Relaxed structures from a DFT study of a free-standing (100) film of 6 cation layers cut from body-centred tetragonal (P42/mnm) ZnO; indexed on a 5.5 × 5.5 × 3.3 Å cell, 2×1 cell, with 2 HF taken up on each face per 36 Å² cell

They can include metastable forms, forms that only their symmetry keeps from distorting, and reference structures, such as a clean host or a free molecule. Many lattices were held, and may come from another functional. Learned potentials proposed many of the starting structures, and made any amorphous part.

A film (4 F, 4 H, 24 O and 24 Zn atoms), relaxed in r2SCAN+rVV10:
56
Lattice="6.5086 0 0 0 5.4922 0 0 0 32.6" pbc="T T F"
H 0.31 1.632 6.995
F 5.372 1.206 7.149
H 1.42 2.766 7.144
O 1.294 1.808 7.152
Zn 4.895 1.158 8.943
Zn 1.605 0.977 8.959
O 1.613 4.56 9.02
F 4.878 4.584 9.352
O 3.255 1.755 9.731
O 0.003 1.757 9.842
Zn 0.145 3.725 9.85
Zn 3.103 3.736 9.811
Zn 3.258 1.704 11.757
Zn 6.507 1.71 11.822
O 0.007 3.731 11.842
O 3.248 3.716 11.802
O 1.642 0.982 12.543
O 4.868 0.977 12.538
Zn 4.873 4.464 12.546
Zn 1.636 4.468 12.581
Zn 4.882 0.99 14.54
Zn 1.635 0.998 14.55
O 1.633 4.481 14.579
O 4.885 4.476 14.556
O 0.001 1.731 15.284
O 3.262 1.733 15.288
Zn 0 3.738 15.305
Zn 3.264 3.738 15.307
Zn 0.002 1.723 17.292
Zn 3.266 1.723 17.291
O 0.005 3.729 17.314
O 3.265 3.727 17.309
O 1.635 0.978 18.018
O 4.887 0.984 18.041
Zn 1.639 4.462 18.048
Zn 4.886 4.47 18.057
Zn 1.642 0.989 20.015
Zn 4.879 0.992 20.051
O 1.65 4.475 20.055
O 4.876 4.48 20.06
O 0.013 1.725 20.755
O 3.254 1.741 20.795
Zn 0.007 3.746 20.777
Zn 3.266 3.753 20.841
Zn 0.152 1.724 22.746
Zn 3.111 1.713 22.784
O 0.01 3.692 22.757
O 3.262 3.695 22.867
F 4.885 0.865 23.241
O 1.621 0.891 23.576
Zn 1.612 4.474 23.638
Zn 4.901 4.289 23.656
O 1.305 3.647 25.447
F 5.386 4.263 25.449
H 1.425 2.689 25.454
H 0.322 3.828 25.605

A film (4 F, 4 H, 24 O and 24 Zn atoms), relaxed in r2SCAN+rVV10:
56
Lattice="6.5086 0 0 0 5.4922 0 0 0 33.2" pbc="T T F"
H 2.958 1.646 6.992
F 4.407 1.234 7.147
O 1.972 1.813 7.148
H 1.837 2.77 7.128
Zn 4.885 1.187 8.942
Zn 1.664 0.998 8.961
O 1.655 4.583 9.035
F 4.898 4.609 9.358
O 0.015 1.778 9.733
O 3.266 1.779 9.841
Zn 0.163 3.761 9.825
Zn 3.125 3.748 9.862
Zn 0.014 1.709 11.757
Zn 3.273 1.711 11.819
O 0.023 3.721 11.815
O 3.265 3.733 11.855
O 1.629 0.983 12.542
O 4.912 0.979 12.538
Zn 1.636 4.467 12.599
Zn 4.906 4.464 12.562
Zn 1.64 1.02 14.546
Zn 4.905 1.008 14.54
O 1.642 4.502 14.596
O 4.904 4.493 14.573
O 0.015 1.753 15.292
O 3.276 1.752 15.276
Zn 0.014 3.759 15.334
Zn 3.277 3.761 15.32
Zn 0.019 1.717 17.294
Zn 3.277 1.718 17.28
O 0.018 3.725 17.341
O 3.276 3.725 17.326
O 1.651 0.974 18.017
O 4.899 0.978 18.027
Zn 1.651 4.459 18.077
Zn 4.897 4.464 18.079
Zn 1.657 1.024 20.015
Zn 4.9 1.028 20.031
O 1.657 4.508 20.086
O 4.893 4.515 20.085
O 0.025 1.767 20.741
O 3.278 1.779 20.766
Zn 0.017 3.778 20.811
Zn 3.279 3.782 20.852
Zn 0.168 1.711 22.738
Zn 3.141 1.711 22.758
O 0.01 3.671 22.807
O 3.276 3.682 22.882
F 4.905 0.85 23.224
O 1.652 0.847 23.467
Zn 1.624 4.448 23.623
Zn 4.904 4.294 23.672
O 1.234 3.941 25.541
F 5.272 4.34 25.502
H 0.239 4.1 25.661
H 1.692 4.462 26.208

A film (4 F, 4 H, 24 O and 24 Zn atoms), relaxed in r2SCAN+rVV10:
56
Lattice="6.5086 0 0 0 5.4922 0 0 0 33.2" pbc="T T F"
H 2.92 1.708 6.998
F 4.367 1.262 7.147
O 1.94 1.888 7.165
H 1.824 2.847 7.19
Zn 4.858 1.207 8.936
Zn 1.642 1.019 8.958
O 1.632 4.602 9.016
F 4.874 4.629 9.348
O 6.498 1.798 9.728
O 3.242 1.8 9.844
Zn 0.139 3.781 9.809
Zn 3.1 3.769 9.854
Zn 3.246 1.746 11.823
Zn 6.493 1.742 11.752
O 3.24 3.768 11.847
O 6.505 3.754 11.799
O 1.599 1.018 12.54
O 4.886 1.014 12.541
Zn 1.607 4.503 12.582
Zn 4.883 4.5 12.554
Zn 1.607 1.034 14.547
Zn 4.878 1.026 14.545
O 1.609 4.517 14.581
O 4.876 4.511 14.564
O 3.244 1.767 15.273
O 6.495 1.768 15.3
Zn 3.245 3.774 15.3
Zn 6.493 3.773 15.33
Zn 3.241 1.746 17.278
Zn 6.494 1.745 17.305
O 3.242 3.752 17.309
O 6.494 3.752 17.335
O 1.62 0.999 18.024
O 4.862 1.004 18.029
Zn 1.62 4.484 18.067
Zn 4.861 4.491 18.067
Zn 1.62 1.027 20.024
Zn 4.863 1.033 20.035
O 1.621 4.512 20.079
O 4.857 4.519 20.076
O 6.497 1.77 20.748
O 3.242 1.785 20.77
Zn 3.243 3.788 20.848
Zn 6.488 3.78 20.807
Zn 0.125 1.72 22.747
Zn 3.1 1.719 22.76
O 6.48 3.68 22.805
O 3.24 3.69 22.88
F 4.864 0.858 23.234
O 1.612 0.854 23.469
Zn 1.588 4.454 23.621
Zn 4.866 4.301 23.675
O 1.204 3.957 25.543
F 5.239 4.342 25.505
H 0.209 4.113 25.663
H 1.661 4.488 26.202
